Simulation summary

formula & space group & method & formation energy per atom [eV per atom] & experiment \\
\hline
MnF3 (manganese fluoride) & No. 15 & HSE06+D3 & -2.75 & formation enthalpy -1071 kJ/mol (298.15 K) \\